Simulation summary

Si(110), with one H on each top Si atom, etch step (*Si)(*SiH)SiF2 + HF(g) + H2O(g) → (*Si)SiF3 + *SiH2 + H2O(g) (HF breaking the Si-Si chain bond, with H2O as the proton's relay; once the site has reacted with 1 HF), 1.25 nm² cell; rev-vdW-DF2//r2SCAN+rVV10 (remark: r2SCAN+rVV10 missed its lab check on barriers; a lower path may exist); activation barrier (from the adsorbed state) 1.27 eV; transition-state energy (relative to the separated reactants) 0.49 eV; reverse barrier (from the adsorbed products) 1.29 eV
polar orthorhombic (Pca21) Hf0.5Zr0.5O2 with Al on 6.25% of the cation sites and Ta on 6.25% of the cation sites, stress-free, one quasi-random Hf14Zr14Al2Ta2O64 cell, lowest unconstrained path found for polarization reversal in 32 formula units; HSE06 on r2SCAN+rVV10 geometries (remark: not checked against measurements); switching barrier 21.6 meV per formula unit
clean TiN(100), reaction Ru(EtCp)(dmpd) → Ru(dmpd)* + EtCp* (Ru(EtCp)(dmpd) = (2,4-dimethylpentadienyl)(ethylcyclopentadienyl)ruthenium) at a full inhibitor layer of pyridine (bound by pyridine → C5H4N* + ½ H2; 4.5 per nm²), less one molecule per cell,, lateral cell area 1.78 nm², under 10 Pa of gas; transition-state theory on optB88-vdW//r2SCAN+rVV10 (remark: not checked against measurements; from a constrained structure, not a true saddle; its electronic state is in doubt; the final products' energy is unknown; with estimated vibrations); log10 of the net rate per site in s⁻¹, ignoring competing reactions (150 °C) -65.1; log10 of the net rate per site in s⁻¹, ignoring competing reactions (250 °C) -52.9; log10 of the net rate per site in s⁻¹, ignoring competing reactions (350 °C) -44.6
monocation [Co(C$_5$H$_7$O$_2$)(H$_2$O)$_4$]⁺ in water solution, octahedral, quartet, ligand bound by 2 carbonyl O; ligand, in any protonation state: acetylacetonate; B3LYP-D4/C-PCM with no outer waters; highest harmonic wavenumber 3831 cm-1
gaseous Al3(OMe)3Cl6 in the saturated vapor over solid Al3(OMe)3Cl6, crystal of discrete molecules packed in P21/c, 4 f.u. in the primitive cell; r2SCAN-D4//rev-vdW-DF2 (remark: the same calculation in rev-vdW-DF2 missed its lab check on differences between like compounds; melting and decomposition are ignored; this method overstates metal-organics' vapor pressures, on average over tenfold); mole fraction (at the temperature where the vapor pressure is 1 Torr) 1
ZnO(0001) (wurtzite, hydroxylated, bridging OH 5.6/nm²), reaction O-H* + Hf(NMe2)4 → O-Hf(NMe2)3* + HNMe2 (Hf(NMe2)4 = tetrakis(dimethylamido)hafnium), 1.08 nm² surface unit cell; HSE06-D3(BJ)//r2SCAN+rVV10 (remark: r2SCAN+rVV10 missed its lab check on barriers; crowded by its periodic images; the polar slab has an unscreened field); transition-state energy (relative to the separated reactants) -3.07 eV
gaseous Si(OH); ωB97M-V//PBE0-D3(BJ); ground-state spin multiplicity 2
second intermediate in the aqueous cleavage of the Si-O bond of SiF3-OSiH3 (a cluster model of SiO2) by water, 3 further explicit waters, in pure water, associative path; at this point: adduct; ωB97M-V/SMD//B3LYP-D4; Si-O Wiberg bond order (bond to the leaving group) 0.65; intrinsic atomic orbital charge on the central Si 2.00 e; intrinsic atomic orbital charge on the leaving O -1.01 e
neutral Se atom interacting with a neutral Sr atom in vacuum, lowest unrestricted SCF solution located; scalar-relativistic r2SCAN; net number of unpaired spins (2.4 Å apart) 0.00
H_i in an Pt(111)/a-ZrO$_2$/Pt(111) stack, at interface 1, 2.2 Å away from the last atomic plane of the electrode, 9.9×10¹³ cm⁻²; DFT (PBEsol) (remark: one site in one model; includes a wider rearrangement of the stack; its own relaxation would lower it; not checked against measurements); formation energy at the electrode's Fermi level (against H2 molecules) -0.67 eV
gas-phase reaction Ir(EtCp)(C2H4)2 + NH3 → Ir(NH2)(C2H4)2 + EtCpH; r2SCAN-D4//PBE0-D3(BJ) (remark: not checked against measurements; the saddle lies below the separated products; the barrier from the reactants' complex may be much higher); activation enthalpy at 298 K (one step, from separated reactants) 135.0 kJ/mol
the gas-phase dissociative ionization e⁻ + MnMe → Mn + CH3⁺ + 2 e⁻; CCSD(T)//ωB97X-D3(BJ) (remark: not checked against measurements; a ground state's spin is unsure); thermochemical threshold energy at 0 K 11.13 eV
*BBB → *B2 + *B over Ir(111); r2SCAN+rVV10//rev-vdW-DF2 (remark: the same calculation in rev-vdW-DF2 missed its lab check); activation barrier from the adsorbed reactant 0.68 eV
w-AlN:Dy with Dy at 8.33% of cation sites, fully relaxed Al$_{44}$Dy$_4$N$_{48}$ supercell, one special quasi-random structure; hybrid DFT (HSE06) (remark: this method missed its lab check; 4f levels left out); calculated band gap (counting any defect levels) 4.92 eV
α-quartz silicon dioxide (P3$_2$21), complex of Al incorporated on the Si sublattice and Cu at an interstitial site, charge +1, spin 1/2, about C1 symmetry, nucleus: Cu with 3 O at 1.86 to 1.99 Å, part of the defect and with the most spin; r2SCAN on HSE06 geometries (remark: transition-metal guests' couplings missed their lab check; much of the isotropic part may be the PAW potential's error; the orbital term is left out, and may be large); isotropic ⁶³Cu hyperfine coupling a -28.1 MHz
a bilayer of α-In2Se3 (fourfold side down) on α-In2Se3 (fourfold side up) in AcBbA BcCaB stacking, under a vertical pressure of 2 GPa, sites lettered from the bottom, anions in capitals; rev-vdW-DF2 (remark: not checked against measurements; a layer's own planes slip at some shifts, so it may keep its form only by symmetry); valence band maximum relative to the vacuum above -6.520 eV; conduction band minimum relative to the vacuum above -6.052 eV